Simulation summary

r2SCAN meta-GGA gives InAs (F-43m) with Te on 3.12% of the As sites (5.6×10²⁰ cm⁻³) (periodic array of neutral dopants, at the undoped r2SCAN+rVV10 lattice, site symmetry -43m) (remark: not checked against measurements) a mean nearest-neighbor distance of Te of 2.872 Å, a displacement of Te from the lattice site of 0.00 Å and a mean nearest-neighbor distance of the replaced atom in the undoped host of 2.634 Å.